Computed values

formula & method & energy from the start [eV] \\
\hline
Cu: the Cu(100) surface with 1 Cu and 2 Si added, structure 38836c & DFT (r2SCAN) & -0.94 \\
Si: the Si(001) surface with 3 O and 3 H added, structure ca87d4 & PBEsol & -3.06 \\
HfO2: polar orthorhombic HfO2 with 1 N, 1 Zr and 1 H added, and 1 Hf and 1 O removed, structure 33f8da & PBEsol & 0.35 \\
MgO: MgO with 1 C and 2 H added, and 1 Mg removed, in charge state +2, structure b68243 & PBEsol & -1.12 \\
Ru: the Ru(0001) surface with 1 C and 3 O added, structure 015be8 & PBEsol & 0.15 \\
In2O3: In2O3 with 2 Ga, 1 O and 1 Si added, and 3 In removed, in charge state −1, structure c34d07 & PBEsol & 0.29 \\
GaN: GaN with 1 C, 1 Si and 2 H added, and 1 Ga removed, in charge state +2, structure edd58b & PBEsol & -4.14 \\
Ge: germanium with 2 C added and 3 Ge removed, structure 2cd1f1 & PBEsol & 0.89 \\